Simulation summary

Task: estimate the ωB97M-V/SMD//B3LYP-D4 result for the oxidation of the Ge–H bond in the germanium cluster model Ge(GeH3)2F-H by HO2⁻ in water (stepwise oxidation mechanism, 3 additional explicit waters, etchant concentration 1 mol/L) (remark: this method missed its lab check).
Answer: ΔG of the reactant complex vs. separated reactants (25 °C) 10.2 kJ mol⁻¹, free energy ΔG of the reaction intermediate referenced to infinitely separated reactants (adduct, 25 °C) -13.3 kJ mol⁻¹ and G_rel of the product complex (25 °C, reference: infinitely separated reactants) -382.5 kJ mol⁻¹

Task: estimate the r2SCAN+rVV10 result for the ligand transfer F* + SiHCl(CH3)2 → H* + SiFCl(CH3)2, which hands H to the added Al atom (originally bonded to 5 F) on α-AlF3(01-12) with a single AlF3 ad-unit (surface unit cell of 1.92 nm²).
Answer: net Bader charge on the reacting Al atom at the saddle point 2.61 e, net Bader charge on the reacting F atom at the saddle point -0.91 e, net Bader charge on the reacting Si atom at the saddle point 2.99 e and net Bader charge on the reacting H atom at the saddle point -0.74 e

Task: estimate the harmonic transition-state theory on rev-vdW-DF2 result for the reaction IrCl3* + B* → IrCl2* + BCl* on Ir(111) (remark: this method missed its lab check on barriers; a bond is so stretched that an adsorbate may be little more than its pieces).
Answer: log10(k_rev/s⁻¹) at 300 °C, per site at unit coverages -1.8

Task: estimate the r2SCAN+rVV10//rev-vdW-DF2 result for MoOI3* on Si-terminated Mo3Si(110) (remark: the same calculation in rev-vdW-DF2 missed its lab check).
Answer: binding energy to the surface (negative if bound) -4.29 eV and formation energy relative to Mo(s), HI(g), H2O(g) and H2(g) -5.11 eV

Q: What does r2SCAN on r2SCAN+rVV10 geometries give for intact adsorbed GaMe3 on pristine Ru(0001) (0.99 nm⁻² coverage) (remark: at best metastable, as a reacted form is lower)?
A: The Φ_(surface+adsorbate) is 4.19 eV.

Task: estimate the rev-vdW-DF2 result for the step in which adsorbed CH3CH2C(O)CHCHCHCH and adsorbed O react to give adsorbed CH3CH2C(O)CHCHCCH and adsorbed OH on Mo(110) (remark: this method missed its lab check).
Answer: ETS − EIS, with the reactants adsorbed separately as the initial state 1.58 eV

Task: estimate the ωB97M-V//r2SCAN+rVV10 result for the reaction O-H* + Ru(EtCp)(NC4H4) → O-Ru(EtCp)* + pyrrole (Ru(EtCp)(NC4H4) = (ethylcyclopentadienyl)(pyrrolyl)ruthenium) on amorphous SiO2 with 4.1 OH per nm² (1.45 nm² cell) (remark: not checked against measurements; one patch of a glass that a learned potential made; the slab has a lower form).
Answer: reaction energy to the adsorbed products, relative to the separated reactants -0.57 eV, ΔE_rxn (separated reactants → separated products) 0.74 eV, E(separated products) − E(separated reactants), with the surface annealed 0.53 eV and desorption energy of the gaseous by-product 1.32 eV

Task: estimate the r2SCAN-D4//ωB97X-D3(BJ) result for the gas-phase dissociative electron attachment e⁻ + iPrNH2 → CH3CH(CH2)NH2⁻ + H (parent molecule: isopropylamine) (remark: not checked against measurements).
Answer: thermodynamic threshold (T = 0 K) 3.98 eV

Task: estimate the r2SCAN+rVV10 result for Sc-doped wurtzite GaN with Sc on 37.5% of cation sites (σ = 0, single SQS configuration, Ga30Sc18N48) (remark: this method missed its lab check).
Answer: in-plane optical dielectric constant (perpendicular to c) 5.79 and extraordinary component of the high-frequency dielectric tensor, E ∥ c 5.97

Task: estimate the PBEsol result for the step running along the [001] direction on the (110) facet of RuAl in #221 (vicinal (210), terrace width = 6.3 Å, step height = 1 layer, unreconstructed, minimum-energy edge termination (PBEsol, midpoint μ), CN_min = 8 (Al), Al excess vs bulk + terraces = 0.5 atoms/period) (remark: such dipoles came out smaller than the few measured ones).
Answer: step-induced dipole moment μ per edge repeat (μ > 0 lowers the work function) 0.238 D

Task: estimate the r2SCAN result for a Ga atom (bonded to 5 O; 3.74 Å from the defect) at interstitial H (charge -1; as H on metal; nearest metals Ga at 1.6 Å, In at 2.1 Å, Zn at 2.6 Å, Zn at 3.2 Å and Zn at 3.3 Å) in non-crystalline InGaZnO4 formed by cooling at 3 kelvin per picosecond (remark: not checked against measurements; a learned potential made the glass; usually not the lowest form at this charge; includes a lasting rearrangement of the glass; without the cell's charged background, about 0.2 eV higher per unit of positive charge; with the core hole its sign may differ).
Answer: initial-state Ga 1s core-level shift (CLS) from the mean Ga binding energy in the defect-free film -0.26 eV and Ga 1s BE shift (initial state only, same atom, defective minus pristine) 0.12 eV

Task: estimate the r2SCAN result for interstitial H at the coincidence interface of tetragonal MoSi2(110) with N-terminated WC-type TaN(0001) (one solute atom per 0.71 nm², matched at 4:9 surface cells, rotated by 0.1°, TaN strained by 2.8% and 2.5%) (remark: not checked against measurements; an idealized interface, with no sites tried inside the TaN; the host has moments that may be an artifact; the fracture surfaces are metastable).
Answer: E_seg^FS, interstitial solute from bulk MoSi2 to the MoSi2 fracture surface (negative = bound) -1.85 eV